When the β-Ga$_2$O$_3$ (010) facet (fluorinated, rearranged, F in terminal and bridging positions) after an areal HF uptake of 0.7 nm⁻² (1.37 nm² cell) is calculated with r2SCAN+rVV10 (remark: a rebuilt layer, which a real surface needn't reach; from a provisional projection), the average O-Ga back-bond ICOHP before surface modification (bonds that stay intact, surface O that receives 1 added H) is -5.72 eV and the mean ICOHP of the intact O–Ga back bonds after modification, for surface O bonded to 1 added H is -5.24 eV.

We ran r2SCAN+rVV10 on HF-covered GaAs(110) (4.4 HF/nm², initially bare) (1.35 nm² cell) (remark: from a provisional projection) and found that its average As-Ga back-bond ICOHP before surface modification (bonds that stay intact, surface As that receives 1 added H) is -5.25 eV and its mean ICOHP of the intact As–Ga back bonds after modification, for surface As bonded to 1 added H is -5.06 eV.

When HF-covered GaN(10$\bar{1}$0) (2.0 HF/nm², initially bare) (0.99 nm² cell) is calculated with r2SCAN+rVV10 (remark: from a provisional projection), the average N-Ga back-bond ICOHP before surface modification (bonds that stay intact, surface N that receives 1 added H) is -7.05 eV and the mean ICOHP of the intact N–Ga back bonds after modification, for surface N bonded to 1 added H is -5.63 eV.